First-principles data

LAK on r2SCAN geometries run on amorphous In-Zn oxide (In:Zn = 1:3), Zn atom (bonded to 4 O; 3.85 Å from the defect) at interstitial H (charge -1; as a hydroxyl; nearest metals Zn at 2.3 Å, Zn at 2.4 Å, Zn at 2.5 Å, Zn at 2.7 Å and Zn at 2.9 Å) (remark: such values missed their lab check; a learned potential made the glass; it may ionize in a larger cell; metals trap two of the electrons, and in HSE06 such forms are almost never as stable as charge +1; includes a lasting rearrangement of the glass) finished: quadrupole coupling C_Q of ⁶⁷Zn = 24.6 MHz
LAK on r2SCAN geometries run on a-InGaZnO₄ cooled at a rate of 3 × 10¹² K/s, Zn atom (bonded to 4 O and 1 H; to 4 O without the defect; 1.84 Å from the defect) at an O vacancy holding one H (charge -1; as H on metal; the missing O was bonded to 2 Ga and 2 Zn; nearest metals Zn at 1.3 Å, Zn at 1.6 Å, Ga at 2.3 Å, In at 2.8 Å and Ga at 3.2 Å) (remark: such values missed their lab check; a learned potential made the glass; it may ionize in a larger cell; metals trap two of the electrons, and in HSE06 such forms are almost never as stable as charge +1) finished: quadrupole coupling C_Q of ⁶⁷Zn = -10.4 MHz
LAK on r2SCAN geometries run on amorphous In-Ga-Zn-O (In:Ga:Zn = 1:1:2), Zn atom (bonded to 4 O; 3.44 Å from the defect) at interstitial H (charge -1; as H on metal; nearest metals Zn at 1.7 Å, In at 1.9 Å, Zn at 3.2 Å, Ga at 3.3 Å and Ga at 3.3 Å) (remark: such values missed their lab check; a learned potential made the glass; usually not the lowest form at this charge) finished: quadrupole coupling C_Q of ⁶⁷Zn = 44.6 MHz
r2SCAN run on indium zinc oxide (amorphous, 1 In per 5 Zn), Zn atom (bonded to 4 O; 3.89 Å from the defect) at an O vacancy holding one H (charge +1; as H on metal; the missing O was bonded to 4 Zn; nearest metals Zn at 2.0 Å, Zn at 2.1 Å, Zn at 2.2 Å, Zn at 2.6 Å and Zn at 3.6 Å) (remark: such values missed their lab check; a learned potential made the glass; includes a lasting rearrangement of the glass) finished: quadrupole coupling C_Q of ⁶⁷Zn = -23.8 MHz, field-gradient asymmetry η = 0.12
HSE06 on r2SCAN geometries run on indium zinc oxide (amorphous, 1 In per 2 Zn), Zn atom (bonded to 4 O at 1.94 to 2.03 Å) (the higher in coupling of 2 such), defect-free quenched configuration #2 (remark: such values missed their lab check; a learned potential made the glass) finished: quadrupole coupling C_Q of ⁶⁷Zn = 12.1 MHz
LAK on r2SCAN geometries run on amorphous In-Ga-Zn-O (In:Ga:Zn = 4:2:3), Zn atom (bonded to 4 O; 3.91 Å from the defect) at interstitial H (charge +1; as a hydroxyl; nearest metals Zn at 2.3 Å, Zn at 2.4 Å, Zn at 2.4 Å, In at 2.5 Å and Ga at 3.0 Å) (remark: such values missed their lab check; a learned potential made the glass) finished: quadrupole coupling C_Q of ⁶⁷Zn = -18.6 MHz
HSE06 on r2SCAN geometries run on amorphous In-Ga-Zn oxide (In:Ga:Zn = 1:1:4), Zn atom (bonded to 4 O; 3.89 Å from the defect) at an O vacancy (charge +2; the missing O was bonded to 1 In and 3 Zn; nearest metals Zn at 2.0 Å, Zn at 2.3 Å, In at 2.4 Å, Zn at 2.6 Å and Zn at 3.3 Å) (remark: such values missed their lab check; a learned potential made the glass) finished: quadrupole coupling C_Q of ⁶⁷Zn = 18.8 MHz
LAK on r2SCAN geometries run on amorphous In-Ga-Zn-O (In:Ga:Zn = 2:1:1), Zn atom (bonded to 4 O; 2.69 Å from the defect) at an O vacancy (charge 0; the missing O was bonded to 2 In and 2 Zn; nearest metals In at 1.3 Å, In at 1.8 Å, Zn at 2.3 Å, Zn at 2.7 Å and Ga at 3.5 Å) (remark: such values missed their lab check; a learned potential made the glass; includes a lasting rearrangement of the glass) finished: quadrupole coupling C_Q of ⁶⁷Zn = 34.0 MHz
HSE06 on r2SCAN geometries run on amorphous In-Ga-Zn oxide (In:Ga:Zn = 4:1:1), Zn atom (bonded to 4 O; 2.60 Å from the defect) at interstitial H (charge -1; as a hydroxyl; nearest metals In at 2.4 Å, Zn at 2.6 Å, In at 2.8 Å, In at 2.8 Å and In at 3.1 Å) (remark: such values missed their lab check; a learned potential made the glass; metals trap two of the electrons, and in HSE06 such forms are almost never as stable as charge +1; includes a lasting rearrangement of the glass) finished: quadrupole coupling C_Q of ⁶⁷Zn = 29.1 MHz
LAK on r2SCAN geometries run on indium zinc oxide (amorphous, 1 In per 1 Zn), Zn atom (bonded to 5 O; to 4 O without the defect; 3.95 Å from the defect) at interstitial H (charge -1; as a hydroxyl; nearest metals In at 2.6 Å, In at 2.6 Å, Zn at 2.7 Å, In at 2.7 Å and In at 2.9 Å) (remark: such values missed their lab check; a learned potential made the glass; it may ionize in a larger cell; metals trap two of the electrons, and in HSE06 such forms are almost never as stable as charge +1) finished: quadrupole coupling C_Q of ⁶⁷Zn = 11.0 MHz
r2SCAN run on amorphous In-Ga-Zn-O (In:Ga:Zn = 1:2:1), Zn atom (bonded to 4 O; 3.18 Å from the defect) at interstitial H (charge -1; as a hydroxyl; nearest metals Ga at 2.5 Å, Ga at 2.6 Å, Ga at 2.9 Å, Ga at 3.0 Å and Zn at 3.2 Å) (remark: such values missed their lab check; a learned potential made the glass; metals trap two of the electrons, and in HSE06 such forms are almost never as stable as charge +1) finished: quadrupole coupling C_Q of ⁶⁷Zn = -13.7 MHz, field-gradient asymmetry η = 0.25
r2SCAN run on amorphous Ga-Zn oxide (Ga:Zn = 1:2), Zn atom (bonded to 3 O and 1 H; to 4 O without the defect; 1.72 Å from the defect) at interstitial H (charge -1; as H on metal; nearest metals Zn at 1.7 Å, Zn at 1.7 Å, Zn at 2.8 Å, Ga at 2.8 Å and Zn at 3.1 Å) (remark: such values missed their lab check; a learned potential made the glass; usually not the lowest form at this charge; the sign means little, as η is near 1) finished: quadrupole coupling C_Q of ⁶⁷Zn = -18.4 MHz, field-gradient asymmetry η = 0.93
r2SCAN run on amorphous In-Ga-Zn-O (In:Ga:Zn = 2:1:2), Zn atom (bonded to 4 O; 3.90 Å from the defect) at interstitial H (charge -1; as H on metal; nearest metals Zn at 1.8 Å, In at 1.8 Å, Zn at 3.0 Å, Ga at 3.0 Å and In at 3.0 Å) (remark: such values missed their lab check; a learned potential made the glass; usually not the lowest form at this charge; includes a lasting rearrangement of the glass; the sign means little, as η is near 1) finished: quadrupole coupling C_Q of ⁶⁷Zn = -16.7 MHz, field-gradient asymmetry η = 0.97
r2SCAN run on amorphous In-Ga-Zn-O (In:Ga:Zn = 3:1:2), Zn atom (bonded to 4 O; 3.19 Å from the defect) at an O vacancy (charge +2; the missing O was bonded to 1 In and 2 Zn; nearest metals Zn at 2.2 Å, In at 2.6 Å, Zn at 2.9 Å, Zn at 3.2 Å and In at 3.2 Å) (remark: such values missed their lab check; a learned potential made the glass) finished: quadrupole coupling C_Q of ⁶⁷Zn = 29.1 MHz, field-gradient asymmetry η = 0.16
HSE06 on r2SCAN geometries run on amorphous In-Ga-Zn-O (In:Ga:Zn = 5:1:3), Zn atom (bonded to 4 O; 3.85 Å from the defect) at an O vacancy holding two H (charge +2; as one H on metal and a hydroxyl; the missing O was bonded to 3 In and 1 Ga; nearest metals Ga at 1.8 Å, In at 2.3 Å, In at 2.3 Å, In at 2.3 Å and In at 3.5 Å) (remark: such values missed their lab check; a learned potential made the glass) finished: quadrupole coupling C_Q of ⁶⁷Zn = 26.9 MHz